* vacancy-ordered double perovskite Rb2ZrCl6 in Fm-3m: r2SCAN+rVV10 and r2SCAN Frohlich constant for electrons 7.96, valence-band Fröhlich constant 7.27, average longitudinal optical (LO) phonon energy 22 meV
* SrAg2TiS4 in I222: r2SCAN Frohlich constant for electrons 1.67, binding energy of the electron polaron 39 meV, valence-band Fröhlich constant 0.918, Eb (hole polaron) 21 meV, m* (hole polaron) 0.35 m_e, average longitudinal optical (LO) phonon energy 23 meV